First-principles data

r2SCAN meta-GGA gives Cl on a Ni site at the Σ7 (321)[-111] symmetric tilt grain boundary of CsCl-structured NiAl (substituting for Ni on the boundary plane, one solute atom per 0.92 nm²) (remark: not checked against measurements; the solute relaxes over 1 Å off that site) a segregation energy from a substitutional site in bulk NiAl (negative if bound) of -1.32 eV.